DFT results

According to optB86b-vdW, a Janus MoSSe monolayer (S-Mo-Se, Se facing up) on a single WSe<sub>2</sub> layer in AbA BcB registry (sites lettered from the bottom, anions in capitals, strained to a common lattice) (remark: not checked against measurements) has a Δφ (electrostatic potential in vacuum, above minus below) of 532.7 mV, a rigid-layer shear (C) mode frequency of 18.8 cm-1 and a wavenumber of the rigid-layer breathing mode of 29.7 cm-1.

According to HSE06-D3(BJ) on r2SCAN+rVV10 geometries, bilayer InSe (parallel, AbbA BccB stacking) (at +2% biaxial strain, sites lettered from the bottom, anions in capitals) (remark: not checked against measurements) has a Δφ (electrostatic potential in vacuum, above minus below) of 11.8 mV.

According to optB86b-vdW, antiparallel bilayer ZrSe<sub>2</sub> with AbC AcB stacking (under a vertical pressure of 1 GPa, sites lettered from the bottom, anions in capitals) (remark: not checked against measurements) has a Δφ (electrostatic potential in vacuum, above minus below) of 98.5 mV, a rigid-layer shear (C) mode frequency of 16.2 cm-1, a wavenumber of the rigid-layer breathing mode of 38.9 cm-1 and a site-averaged interlayer electrostatic potential difference φ<sub>upper</sub> − φ<sub>lower</sub> of 82.7 mV.

According to HSE06-D3(BJ) on r2SCAN+rVV10 geometries, a 4-layer stack of H-MoTe2 in AbA CaC AcA CaC stacking (sites lettered from the bottom, anions in capitals) (remark: not checked against measurements) has a Δφ (electrostatic potential in vacuum, above minus below) of 51.6 mV and an out-of-plane polarization P_2D (positive upward) of 0.457 pC/m.